Simulation summary

| Compound | Symmetry | Case | Method | Remark | Result |
|---|---|---|---|---|---|
| YScIn₂N₄ | I4̄m2, No. 119 | - | PET-OMAD-S (machine-learned potential) | - | ΔHf -0.86 eV atom⁻¹ |
| Cd₃Zn₅S₄Se₄ | P3m1, No. 156 | neutral Se(S) (site 1 of 4), 48-atom cell, from the pure elements | PBEsol | - | ΔEf 0.14 eV |
| Ti₈O₁₅ | P1̄, No. 2 | - | PBEsol | - | density of states N(E) averaged over approximately EF ± 0.4 eV 0.509 states/eV per atom; spin polarisation of the electronic states near the Fermi level 3.44 %; largest atomic spin magnetic moment 0.052 μB |
| MgCu₂SiS₂Te₂ | Fmm2, No. 42 | - | PBEsol | - | CBM effective mass 0.23 m₀ |
| (112̄0)-oriented SrZn₂F₆ surface | P3̄1m, No. 162 | 8.0 Å film | optB88-vdW | - | electron affinity χ 3.76 eV |
| (101̄0)-oriented YbCdSn surface | P6̄2m, No. 189 | 19.4 Å film | PBEsol | - | surface energy σ 0.97 J/m² |
| NiAuSn₄ | P4/mmm, No. 123 | - | PBEsol | - | density of states N(E) averaged over approximately EF ± 0.4 eV 0.456 states/eV per atom |
| Y₅Sc₃Sb₈ | R3̄m, No. 166 | neutral V(Y) (site 2 of 3), 32-atom cell, from the pure elements | HSE06 | doubtful: it includes the strain energy of another functional's geometry | ΔEf 5.38 eV |
| Ba₅Mg₄Ga | - | (110) surface slab, about 9 Å thick ({110} on the underlying cubic axes) | PBEsol | - | work function Φ 2.62 eV |
| Ru4Ta3NbC6 | P1 | - | r2SCAN | - | mass density 11.15 g/cm^3; average distance from each atom to its closest neighbor 2.089 Å; a 5.380 Å; length of lattice vector b 6.120 Å; c-axis lattice parameter 6.123 Å; Ta–neighbour distance averaged over the 5 closest atoms 2.219 Å |
| Hf₄S₃Se₃Te₂ | P3m1, No. 156 | neutral V(Hf) (site 1 of 4), 36-atom cell | LDA | - | density of states N(E) averaged over approximately EF ± 0.4 eV 0.361 states/eV per atom |
| CdI₂ | P3̄m1, No. 164 | atomically thin sheet, 3 layers | mBEEF | - | CBM effective mass 0.49 m₀ |
| TiNb₇ | I4/mmm, No. 139 | Cr(Nb) (site 2 of 3), 1 in 28 | optPBE-vdW | - | density of states N(E) averaged over approximately EF ± 0.4 eV 1.512 states/eV per atom |
| FePtMn₂Ni₄ | Amm2, No. 38 | - | PET-OMat-S (machine-learned potential) | - | Debye temperature from elastic wave velocities 389.9 K |
| T′-La2CuO4 | I4/mmm | Mg substituting for Cu, 1 in 5 | optPBE-vdW | doubtful: it includes the strain energy of another functional's geometry | energy of substitution -3.45 eV |
| Sc₂NiGa | P4/mmm, No. 123 | neutral V(Ga), 32-atom cell | HSE06 | - | density of states N(E) averaged over approximately EF ± 0.4 eV 0.469 states/eV per atom |